| Formula | Symmetry | System | Theory | Remark | Result |
|---|---|---|---|---|---|
| B1 columbium carbide | - | +0.75% equibiaxial strain in (001) | PET-OMat-S (machine-learned potential) | - | elastic strain energy 2.522 meV atom⁻¹; average in-plane stress (tensile positive) 4.598 GPa |
| NaCO2 | P21/c | -0.5% uniaxial strain along [010] | WC | - | elastic strain energy 0.068 meV atom⁻¹; uniaxial stress σ (positive in tension) -0.369 GPa |
| ZrTaNb2N4 | P-6m2, #187 | +1.5% [0001] uniaxial strain | PET-MAD-S 1.6 (machine-learned potential) | - | elastic strain energy 3.887 meV atom⁻¹; uniaxial stress σ (positive in tension) 7.635 GPa |
| Bi4Sb2Te9 | C2/m, #12 | ε = -4.5% along [010], all other strain components zero | PBE+D3(BJ) | doubtful | elastic strain energy 17.57 meV atom⁻¹ |
| MgGeN2 | P3m1 | +2% biaxial strain in the (0001) plane | RPBE | - | elastic strain energy 7.924 meV atom⁻¹; average in-plane stress (tensile positive) 4.842 GPa |
| ZnSnO3 (zinc tin trioxide) | C2/m, #12 | ε = +4.5% along [001], all other strain components zero | DFT-PBE | - | elastic strain energy 11.96 meV atom⁻¹; uniaxial stress σ (positive in tension) 6.890 GPa |
| MnCoB2 | Pmn2_1, #31 | +0.8% [100] uniaxial strain | MACE-MPA-0 (machine-learned potential) | - | elastic strain energy 0.386 meV atom⁻¹; uniaxial stress σ (positive in tension) 2.002 GPa |
| Fe7Co | Im-3m | +2% biaxial strain in the (001) plane | EAM (force field) | - | elastic strain energy 5.516 meV atom⁻¹; average in-plane stress (tensile positive) 3.812 GPa |
| Ti4MoAl3 | Cm, #8 | -2% equibiaxial strain in (100) | DFT-r2SCAN | - | elastic strain energy 9.616 meV atom⁻¹; average in-plane stress (tensile positive) -4.308 GPa |
| ordered NaCl0.8Br0.2 | R-3m, #166 | (11-20) in-plane biaxial strain of +2.4%, no out-of-plane cell relaxation | PET-OMat-S (machine-learned potential) | - | elastic strain energy 4.223 meV atom⁻¹; average in-plane stress (tensile positive) 1.119 GPa |
| Fe2Pt3 | R-3m, #166 | -1% equibiaxial strain in (0001) | EAM (force field) | - | elastic strain energy 3.033 meV atom⁻¹; average in-plane stress (tensile positive) -3.591 GPa |
| In5GaN6 | P31m, #157 | +3% [1-100] uniaxial strain | GFN1-xTB (tight binding) | - | elastic strain energy 4.165 meV atom⁻¹; uniaxial stress σ (positive in tension) 2.736 GPa |
| TiNbN2 | P4/mmm, #123 | (001) in-plane biaxial strain of -2.4%, no out-of-plane cell relaxation | PET-OMAD-S (machine-learned potential) | - | elastic strain energy 25.82 meV atom⁻¹; average in-plane stress (tensile positive) -19.29 GPa |
| ZrS2 | - | sheet, +3% biaxial strain in its plane | GFN1-xTB (tight binding) | - | elastic strain energy 19.91 meV atom⁻¹; average in-plane stress σ_2D (+ tensile, − compressive) 2.653 N/m |
| In4GaAlP6 | Cm, #8 | strained +1.12% in shear between [001] and [010] | DFT-PBEsol | - | elastic strain energy 0.229 meV atom⁻¹; stress in shear 0.276 GPa |
| Si2GeN4 | P2_1/m, #11 | +1% [010] uniaxial strain | PET-OMAD-S+D3(BJ) (machine-learned potential) | - | elastic strain energy 1.457 meV atom⁻¹; uniaxial stress σ (positive in tension) 4.230 GPa |
| InGa2Al2N5 | Cm, #8 | ε = +2.4% along [001], all other strain components zero | DFT-PBEsol | - | elastic strain energy 4.995 meV atom⁻¹; uniaxial stress σ (positive in tension) 5.857 GPa |
| Li2TaNbO6 | C2, #5 | -0.75% equibiaxial strain in (001) | MACE-MPA-0 (machine-learned potential) | - | elastic strain energy 1.019 meV atom⁻¹; average in-plane stress (tensile positive) -1.752 GPa |
| Sc2AgGeN4 | P-6m2, #187 | strained +2.25% in shear between [0001] and [11-20] | DFT-PBEsol | - | elastic strain energy 1.306 meV atom⁻¹; stress in shear 1.463 GPa |
| Li3SrAlTe4 | P-43m, #215 | -1% equibiaxial strain in (001) | PET-OMat-S (machine-learned potential) | - | elastic strain energy 0.978 meV atom⁻¹; average in-plane stress (tensile positive) -0.495 GPa |
| GeSi2O6 | C222, #21 | -2.4% equibiaxial strain in (001) | CHGNet 0.3.0 (machine-learned potential) | - | elastic strain energy 5.386 meV atom⁻¹; average in-plane stress (tensile positive) -2.408 GPa |
| LaYO3 (lanthanum yttriate) | P3m1, #156 | -2.4% equibiaxial strain in (11-20) | CHGNet 0.3.0+D3(BJ) (machine-learned potential) | - | elastic strain energy 6.674 meV atom⁻¹; average in-plane stress (tensile positive) -3.010 GPa |
| rock-salt TiN | Fm-3m | +1.5% shear strain between [001] and [110] | MEAM (force field) | - | elastic strain energy 1.229 meV atom⁻¹; stress in shear 2.751 GPa |
| 39R-carborundum | - | -1.5% equibiaxial strain in (11-20) | DFT-PBEsol | - | elastic strain energy 8.326 meV atom⁻¹; average in-plane stress (tensile positive) -8.495 GPa |
| Na2LaYO4 | C2/m, #12 | ε = -3% along [100], all other strain components zero | DFT-r2SCAN | - | elastic strain energy 4.480 meV atom⁻¹; uniaxial stress σ (positive in tension) -3.142 GPa |
| SnS2 (stannic sulfide) | - | two-dimensional crystal, +3% in-plane biaxial strain | rSCAN | - | elastic strain energy 18.96 meV atom⁻¹; average in-plane stress σ_2D (+ tensile, − compressive) 2.582 N/m |
| SnGe3 | P-3m1 | +4.5% biaxial strain in the (0001) plane, other dimensions held | GFN1-xTB (tight binding) | - | elastic strain energy 40.13 meV atom⁻¹; average in-plane stress (tensile positive) 4.771 GPa |
| Au4PbBi | F-43m | +0.8% biaxial strain in the (001) plane | DFT-PBE | doubtful | elastic strain energy 0.181 meV atom⁻¹ |
| Sb2Se2Te | - | sheet, -0.8% biaxial strain in its plane | SevenNet-0 (machine-learned potential) | - | elastic strain energy 0.714 meV atom⁻¹; average in-plane stress σ_2D (+ tensile, − compressive) -0.477 N/m |
| ordered Sn0.25Ge0.125Si0.625 | Pm, #6 | (100) in-plane biaxial strain of +4.5%, no out-of-plane cell relaxation | GFN1-xTB (tight binding) | - | elastic strain energy 44.74 meV atom⁻¹; average in-plane stress (tensile positive) 5.775 GPa |
| CdHgMg2Se4 | Pmm2, #25 | strained +4.5% in shear between [010] and [100] | DFT-PBE | - | elastic strain energy 1.638 meV atom⁻¹; stress in shear 0.410 GPa |
| In4Ga3P2As5 | R3m | +2.4% biaxial strain in the (0001) plane, other dimensions held | MACE-MPA-0 (machine-learned potential) | - | elastic strain energy 11.81 meV atom⁻¹; average in-plane stress (tensile positive) 2.838 GPa |